Simulation summary

| crystal | system | functional | shortest O-Hf bond length between adsorbate and surface [Å] | largest Δr(O–H) upon adsorption [Å] | largest Δr(C–O) upon adsorption [Å] | largest Δr(C–H) upon adsorption [Å] |
|---|---|---|---|---|---|---|
| MeOH adsorbed on hydroxylated monoclinic HfO2(-111), with 2.3 terminal OH, 2.3 bridging OH and 2.3 H2O per nm² | adsorbed without dissociation, 0.76/nm² | r²SCAN+rVV10 | 2.31 | 0.017 | 0.013 | -0.005 |